{"compound": "H-terminated Si0.5Ge0.5(100)-(2×1) (one H per dimer atom)", "system": "surface Ge atom (bonded to H and 2 Ge, and to Br of the adsorbate; level with the adsorbate-free surface's top heavy atom) beside reacted Br2 (split into Br (on Ge) and Br (on Si)), adsorption density 0.82 nm⁻²", "method": "r2SCAN+rVV10", "remark": "one random arrangement of the alloy; other products may be lower", "Ge-H bond distance [angstrom]": 1.53, "bond distance R(Ge–Ge) [angstrom]": 2.42, "interatomic distance of the Ge-Br bond (substrate to adsorbate) [angstrom]": 2.34}